Calculated properties

Compound; Symmetry; Functional; Result
Pt4Rh4Nb; I4/mmm; DFT-r2SCAN; "interband contribution to ε2 at 0.5 eV 134; interband contribution to ε2 at 0.75 eV 79; interband contribution to ε2 at 1 eV 63; interband contribution to ε2 at 1.25 eV 47; interband contribution to ε2 at 1.5 eV 41; interband contribution to ε2 at 2 eV 32"
C28H22Cl4O4; P-1; r²SCAN+rVV10; "energy above hull (E_hull) 214 meV/atom; energy of cohesion 5.07 eV/atom; mass per unit volume 1.66 g/cm^3"